DFT results

vacancy on the P site near the interface of HfO₂ and In-terminated InP (001), 2.0 Å into the InP from interface 2, the lower cation-terminated (001) face of InP against HfO2, at a site bonded to 4 In | HSE06 hybrid DFT (remark: one site in one model; a metastable level; this method missed its lab check) | transition level above valence band of InP (+3/+2): 0.63 eV | transition level below conduction band of InP (+3/+2): 0.69 eV | transition level above valence band of amorphous HfO2 (+3/+2): 2.16 eV | transition level below conduction band of amorphous HfO2 (+3/+2): 3.39 eV | transition level above valence band of InP (+2/+1): 0.26 eV | transition level below conduction band of InP (+2/+1): 1.06 eV